Simulation summary

Within r²SCAN, tetragonal IrSr$_{2}$O$_{4}$ in #139 (remark: doubtful: the cells may be in different spin or electronic states, so their differences needn't come from the stated change) is found to have an average DOS within approximately ±0.2 eV of the Fermi level of 0.310 states/eV per atom, a Hill shear modulus of 68.12 GPa, a Young's modulus (Voigt–Reuss–Hill average) of 177.3 GPa, a c$_{11}$ of 272.3 GPa and a c$_{12}$ of 125.0 GPa.
Within HSE, cubic InRhNbLi in #216 is found to have a theoretical bandgap of 1.10 eV.
orthorhombic TaZrN$_{2}$ in #51 (constrained to the TaNbN$_{2}$ lattice) was studied in TM, where its average DOS within approximately ±0.2 eV of the Fermi level equals 0.342 states/eV per atom.
tetragonal GaCu$_{4}$Y$_{5}$ in #123 (+2.4% axial strain in the [001] direction) was studied in GGA-PBEsol, where its average volume per atom equals 20.7 Å3/atom.
Hf7Rh6 in R-3m was studied in OFR2, where its average DOS within approximately ±0.4 eV of the Fermi level equals 0.812 states/eV per atom.
L12 Ru$_{3}$Nb was studied in MACE-MPA-0 (machine-learned potential), where its Hill shear modulus equals 98.31 GPa, its Young's modulus (Voigt–Reuss–Hill average) equals 260.5 GPa, its c$_{11}$ equals 343.3 GPa, its c$_{12}$ equals 200.2 GPa, its c$_{44}$ equals 121.6 GPa and its Poisson's ratio from the Hill-averaged bulk and shear moduli equals 0.325.
Within GGA-PBEsol, Fe7Ni in Pmmm (+2% biaxial strain in the (100) plane) is found to have an a-axis lattice constant of 2.740 Å, a cell length b of 4.032 Å, a cell parameter along the c axis of 8.079 Å, a theoretical density of 8.365 g cm⁻³, a nearest-neighbor distance averaged over all atoms of 2.432 Å and a minimum first-shell distance around Ni of 2.437 Å.
orthorhombic Nb$_{2}$ScYSi$_{2}$ in #46 was studied in HSE, where its theoretical bandgap equals 0.00 eV.
trigonal HgMg$_{5}$S$_{4}$Se$_{2}$ in #156 (under biaxial strain of -4.5% in the (11-20) plane) was studied in GGA-PBEsol, where its conduction-band effective mass equals 0.19 m0.
monoclinic Pd$_{2}$Co$_{3}$Ru$_{2}$ in #12 was studied in PBEsol+DMFT, where its largest paramagnetic-state d-shell local moment at long times equals 1.125 μB, its maximum equal-time d-shell moment equals 1.736 μB and its quasiparticle mass enhancement equals 2.113.
Within vdW-DF3-opt2, hexagonal InSeBr in #186 (remark: doubtful: the cell is unstable against strain in DFT) is found to have a compression modulus of 25 GPa.
Within HSE, Hg2CdTe3 in I4/mmm (on the lattice of Hg2ZnTe3) is found to have a theoretical bandgap of 0.00 eV.